Simulation summary

near-interfacial V_O defect containing 2 added H atoms, a-Al2O3 on a-InGa3Zn2O8, at a depth of 0.8 Å in amorphous InGa3Zn2O8 from interface 2
functional: HSE06 hybrid DFT
remark: one site in one model; a lower structure may be missing; an unsure charge correction; not checked against measurements
E_b relative to 2 free H atoms (positive if bound), at fixed charge q = +2: 4.88 eV

dinickel silicide (space group #62), vacancies created by randomly removing Si atoms, concentration 19% on the silicon sublattice, 6.2 per 100 sites overall
functional: LDA on PBEsol geometries
density of states at the Fermi level: 0.51 states/(eV atom)

coherently strained Ni on Au(111)
functional: DFT (PBEsol)
remark: the same calculation in r2SCAN+rVV10 missed its lab check on wetting
film growth energy per atom for ML 1 with unstrained bulk metal as the reference (negative sign = wetting): 1.09 eV
energy cost per atom of growing monolayer 2 from strain-free bulk metal: 0.32 eV
energy cost per atom of growing monolayer 3 from strain-free bulk metal: 0.51 eV
Δγ = (E_ML/sub − E_sub − N E_bulk)/A: 2.42 J/m^2
energy released per atom on forming the first monolayer from free gas-phase atoms (positive if exothermic): 4.37 eV
energy change per atom on swapping the first monolayer with the substrate's outermost layer: -0.69 eV

polar orthorhombic (Pca21) ZrO2 with Mg on 3.12% of the cation sites and Mo on 3.12% of the cation sites, σ = 0, Zr30MgMoO64 SQS (one configuration), monodomain, direction 1 = longest axis, direction 3 = +P defined from the fluorite structure
functional: HSE06 hybrid DFT
remark: not checked against measurements
C11: 259 GPa
C22: 370 GPa
C33: 369 GPa
C23: 114 GPa
C13: 63 GPa
C12: 94 GPa

a-GaZnO (Ga:Zn = 1:5), Zn atom (bonded to 3 O and 1 H; to 3 O without the defect; 1.73 Å from the defect) at interstitial H (charge -1; as H on metal; nearest metals Zn at 1.6 Å, Zn at 1.7 Å, Zn at 3.2 Å, Zn at 3.2 Å and Zn at 3.2 Å)
functional: r2SCAN meta-GGA
remark: not checked against measurements; a learned potential made the glass; usually not the lowest form at this charge; without the cell's charged background, about 0.2 eV higher per unit of positive charge; with the core hole its sign may differ
Zn 1s binding energy shift in the initial-state approximation, relative to the Zn mean in the pristine film: -0.09 eV
Zn 1s binding energy shift without final-state effects, relative to the same atom in the absence of the defect: -0.49 eV

ruthenium monoaluminide (space group #221), random substitution of aluminum by ruthenium, concentration 6% on the aluminum sublattice, 2.8 per 100 sites overall
functional: r²SCAN on PBEsol geometries
remark: run without spin, though such a defect may be magnetic
rough proportion of the projected density of states (PDOS) at the Fermi energy due to ruthenium: 100 %
rough proportion of the projected density of states (PDOS) at the Fermi energy due to aluminum: 0.0 %

RuTi (space group Pm-3m), W on Ru's site
functional: PBEsol on r²SCAN geometries
remark: not checked against measurements
solution energy of W relative to bulk W and bulk Ru: 1.29 eV

Ni(CH3CH(CH3)NCHCNCH(CH3)CH3)(iPr-dad) adsorbed on Si-terminated NiSi2(111), iPr-dad: 1,4-diisopropyl-1,4-diazabutadiene
functional: r²SCAN+rVV10//rev-vdW-DF2
remark: the same calculation in rev-vdW-DF2 missed its lab check
formation energy (reference phases: Ni(s), CH4(g), NH3(g), H2(g)): 14.40 eV

gas-phase reaction SnH3(tBu) → SnH2 + isobutane
functional: transition-state theory on r²SCAN-D4//PBE0-D3(BJ)
remark: not checked against measurements; the program warned about an electronic state
log10(k∞/s⁻¹) at 200 °C: -7.7
log10(k∞/s⁻¹) at 300 °C: -3.9
log10(k∞/s⁻¹) at 400 °C: -1.3

[Ru(C3H2O4)(H2O)4](aq), octahedral, singlet, ligand bound by 2 carboxyl O; ligand, in any protonation state: malonate
functional: ωB97M-V/SMD//B3LYP-D4 with no outer waters
Ru–O(carboxyl) Wiberg bond index: 0.37
Ru–O_w Wiberg bond index (min): 0.25
max. WBI(Ru–OH2): 0.28

pristine W(110), reaction MoOCl4 → MoOCl3* + Cl* at a full inhibitor layer of bis(dimethylamino)dimethylsilane (bound by SiMe2(NMe2)2 → SiC4H12N* + C2H6N*; 1.3 per nm²), less one molecule per cell,, slab cell with a surface area of 1.48 nm²
functional: r²SCAN+rVV10
remark: not checked against measurements
adsorbed-product state energy with respect to the isolated reactants: -7.24 eV

a-In–Ga–Zn–O with cation ratio In:Ga:Zn = 2:1:1, O atom (bonded to 4 In; 3.69 Å from the defect) at interstitial H (charge -1; as a hydroxyl; nearest metals In at 2.8 Å, In at 2.8 Å, In at 2.9 Å, In at 3.0 Å and In at 3.1 Å)
functional: LAK on r²SCAN geometries
remark: such values missed their lab check; a learned potential made the glass; it may ionize in a larger cell; metals trap two of the electrons, and in HSE06 such forms are almost never as stable as charge +1; includes a lasting rearrangement of the glass
¹⁷O quadrupole coupling constant (C_Q): -1.58 MHz

Si(111), with one H on each top Si atom, etch step (*Si)GeI3 + I2(g) → *SiI + GeI4(g) (I2 breaking the last Ge-Si back bond), 1.15 nm² cell
functional: rev-vdW-DF2//r²SCAN+rVV10
remark: not checked against measurements
reaction energy ΔE = E(separated products) − E(separated reactants): -1.01 eV

oxidation of a model Si(100) site by HO2⁻ in water (Si-Si bond of SiHF-Si, edge of a Si10 cage with H caps), stepwise oxidative pathway, 1 M etchant, 3 added explicit waters
functional: r²SCAN-D4/SMD//B3LYP-D4
remark: this method missed its lab check
Δ‡G at 25 °C (greatest increase from the reactants or any preceding local minimum): 22.0 kJ mol⁻¹
log10 of the pseudo-first-order Eyring rate constant per bond in s⁻¹ at 25 °C and 1 mol/L etchant: 8.9

zinc-blende indium monoarsenide, F interstitial defect (F_i), q = -1, without phonon-carrier scattering
functional: PBEsol (partly with r²SCAN force constants) + T-matrix and Boltzmann transport
remark: the same calculation in r2SCAN missed its lab check on dopants that give free carriers; the defect's scattering is probably a little low; the host's gap nearly or wholly closes in this functional
κ_ph (T = 300 K, n_def = 1 × 10¹⁷ cm⁻³): 20.8 W/m·K
lattice thermal conductivity at 300 K for a defect concentration of 1 × 10¹⁸ cm⁻³: 20.7 W/m·K
κ_L at 300 K with 1 × 10¹⁹ defects/cm³: 19.7 W/m·K
phononic thermal conductivity at 300 K with 1 × 10²⁰ defects per cubic centimeter: 14.9 W/m·K
phononic thermal conductivity at 300 K with 1 × 10²¹ defects per cubic centimetre: 7.66 W/m·K

dissociation of WF4(NH2)⁺ into WF4⁺ and NH2 in the gas phase
functional: ωB97M-V//ωB97X-D3(BJ)
remark: not checked against measurements
reaction energy for dissociation at 0 K: 4.02 eV